DFT results

When SrRu2O6 (P-31m) is measured, the Néel temperature is 560 K. When SrRu$_{2}$O$_{6}$ in P$\bar{3}$1m (transition: Néel) is calculated with r2SCAN linear response, Monte Carlo, the T_N (linear response) is 355 K.